## zincblende Ge0.5Si0.5, Pd-for-Ge substitution
HSE06 results
remark: unreliable, as a larger cell changes the relaxation energy greatly
⟨ħω⟩ (h⁺ capture, initial q = -1): 33 meV